Computed values

* zinc-blende ZnSe, interstitial W atom: DD-RSH-CAM (remark: a lower state may be missing; this method missed its lab check on levels) emission width at 300 K (hole capture at charge +1) 0.30 eV
* 4H-SiC (space group P6₃mc, No. 186), vanadium substituting for Si complexed with an interstitial H atom, 4H polytype, charge 0, Cs symmetry, local vibrational mode: the 3rd highest of 3, in a phonon gap: DFT-r2SCAN share of the mode's kinetic energy (on the defect's H) 0.35, share of the mode's kinetic energy (on a nearby Si) 0.08, angle of the motion from the c axis (for the defect's H) 89 degrees
* a-HfO₂ slab with 6.7 surface OH per nm², reaction Hf(NMe2)4 → HfC8H24N4(H)* (in which the surface's O-H bond parts, with what it took from the surface in brackets; Hf(NMe2)4 = tetrakis(dimethylamido)hafnium) at a full inhibitor layer of trimethoxy(phenyl)silane (bound by SiPh(OMe)3 + H* → SiC8H11O2* + CH4O; 2.5 per nm²), less one molecule per cell,, supercell area 1.19 nm², p_gas = 10 Pa: transition-state theory on optB88-vdW//r2SCAN+rVV10 (remark: not checked against measurements; one patch of a glass that a learned potential made; the reference layer relaxed to a lower form; with estimated vibrations) log10 of the rate constant of the reaction from the adsorbed state in s⁻¹ (250 °C) 5.4
* am-In₂O₃, O atom (of a hydroxyl; neighbours In at 2.19 Å (which has 5 O), In at 2.25 Å (5 O), In at 2.54 Å (6 O); H at 0.978 Å; 0.98 Å from the defect) at interstitial H (charge +1; as a hydroxyl; nearest metals In at 2.6 Å, In at 2.6 Å, In at 2.6 Å, In at 3.1 Å and In at 3.5 Å): r2SCAN with a full core hole (remark: such values missed their lab check; a learned potential made the glass) shift of the onset of the O K-edge absorption (relative to the same atom without the defect) 2.26 eV, shift of the centroid of the O K-edge absorption (relative to the same atom without the defect) 0.83 eV
* Si dangling bond backed by two Si and one Ge near the interface of the HfO₂/SiO₂ stack on Si₀.₅Ge₀.₅(001) strained to Si, 0.6 Å into the Si0.5Ge0.5 from interface 4, the lower (001) face of Si0.5Ge0.5 against SiO2, total charge 0, reaction: Si• + H2 → Si-H + H: LC-ωPBE (remark: one path at one site in one model; the released atom ends up bonded, not free; more than one step, with one saddle converged; the same calculation in HSE06 missed its lab check) forward barrier 1.04 eV
* Mn at the Σ9 (221)[1-10] symmetric tilt grain boundary in fcc Ir, substituting for Ir, 4.51 solute atoms per nm²: DFT-r2SCAN shortest Mn-Ir distance 2.63 Å, shortest Mn-Mn distance 2.72 Å, Bader charge of the Mn solute 0.97 e, expansion normal to the boundary, relative to the clean one -0.03 Å, magnetic moment of the Mn solute 3.59 μB
* amorphous In-Ga-O with In:Ga = 1:2, O atom (bonded to 3 Ga; 3.26 Å from the defect) at interstitial H (charge -1; as H on metal; nearest metals In at 1.9 Å, In at 1.9 Å, Ga at 2.7 Å, Ga at 2.8 Å and Ga at 3.3 Å): LAK on r2SCAN geometries (remark: such values missed their lab check; a learned potential made the glass; usually not the lowest form at this charge) quadrupole coupling C_Q of ¹⁷O 6.42 MHz
* CoSi₂(110) slab with one Ge atom substituted at the Si site 1.9 Å below its Co/Si-terminated surface: rev-vdW-DF2 (remark: this method missed its lab check on pure metals) substitution energy (Ge taken from solid Ge, Si returned to solid Si) 0.69 eV, segregation energy (from the like site 3.8 Å deep, negative if this site is favored) 0.00 eV
* Nb (space group Im3̄m, No. 229), vacancy-assisted Al migration, substitutional on the Nb site, paired with V_Nb: PBEsol on r2SCAN geometries (remark: not checked against measurements) migration barrier (in all three dimensions) 0.74 eV, top of the highest hop in which the guest moves (above the lowest guest-vacancy pair) 0.74 eV, solute-vacancy binding energy (positive if they attract) 0.27 eV
* diamond-cubic Ge (space group Fd-3m), Ba on Ge's site: DFT-HSE06 (remark: an unsure finite-size correction; not converged with the cell's size; a charge may not be stable; this method missed its lab check on levels) zero phonon line (electron capture at charge 0) 0.40 eV
* pristine Ru(0001), C atom (bonded to 3 H and N; one of 8 alike) of intact adsorbed Mo(NMe2)4, coverage = 0.99/nm2: PBEsol ΔSCF on r2SCAN+rVV10 geometries (remark: its lab check passed, but had no case like this) core-level C 1s binding energy (from the Fermi level, calibrated to one measured line) 285.42 eV
* adsorbed N₂ on Si-terminated C54-TiSi₂(111): detailed balance with unit sticking on r2SCAN+rVV10//rev-vdW-DF2 (remark: the same calculation in rev-vdW-DF2 missed its lab check on binding energies) log10 of the desorption rate constant in s⁻¹ (200 °C) 12.4, log10 of the desorption rate constant in s⁻¹ (300 °C) 12.8, log10 of the desorption rate constant in s⁻¹ (400 °C) 13.2
* B/P co-doped amorphous silica (3 B and 2 P per 14 Si, Si₂₈B₆P₄O₇₅ supercell), one NH3 molecule, most stable site in a single supercell, center 2.17 Å from the nearest unperturbed host atom, shortest guest–host distance d(N–B) = 1.67 Å, static: r2SCAN+rVV10 (remark: the glass is a bond-switching model) Bader charge of the molecule 0.10 e, longest bond length in the molecule 1.024 Å, largest displacement of an atom of the glass 0.43 Å, strain energy of the glass 1.28 eV
* amorphous 1:1:4 indium-gallium-zinc oxide, H atom (neighbours Ga at 1.60 Å (which has 3 O), In at 2.21 Å (5 O); nearest O at 2.56 and 2.66 Å) at an O vacancy holding one H (charge -1; as H on metal; the missing O was bonded to 1 In, 1 Ga and 1 Zn; nearest metals Ga at 2.0 Å, In at 2.1 Å, Zn at 2.4 Å, In at 3.2 Å and Zn at 3.5 Å): LAK on r2SCAN geometries (remark: such values missed their lab check, which had only other elements; a learned potential made the glass; it may ionize in a larger cell; metals trap two of the electrons, and in HSE06 such forms are almost never as stable as charge +1) quadrupole coupling C_Q of ²H 0.064 MHz, field-gradient asymmetry η 0.32
* Sc substituting for Hf at the 180° domain wall on (100) in ferroelectric orthorhombic (Pca2_1) HfO₂, unflipped tetragonal distortion, zero polar-layer shift across the wall, q = -1, defect at x = 0, y = 0, z = 0 of the nonpolar parent cell, areal density 1/(51 Å²) on the wall, wall migration with oxygen remaining in the same tetrahedral hole: LDA on r2SCAN+rVV10 geometries (remark: not checked against measurements; the fixed cell favours places midway through a step; depends on the cell's width; uncorrected for its images' field, which can attract the wall) barrier for the wall to step through the defect (easier direction) 0.339 eV, barrier for the wall to step through the defect (harder direction) 0.342 eV, highest overall climb for the wall to pass the defect (easier direction) 0.347 eV, highest overall climb for the wall to pass the defect (harder direction) 0.349 eV
* α-quartz SiO₂(0001) slab with a geminal hydroxyl coverage of 9.7 OH/nm², ordered monolayer of the aminosilane C14H16F17NSi (O-H* + R-SiMe2(NMe2) → O-SiMe2R* + HNMe2, R = 1H,1H,2H,2H-perfluorodecyl): rev-vdW-DF2 (remark: not checked against measurements; a small difference, which magnifies errors) reaction energy per added molecule (on going from 1.95 to 2.44 per nm², negative if favourable) -0.7 eV, reaction energy per added molecule (on going from 2.44 to 3.25 per nm², negative if favourable) 2.6 eV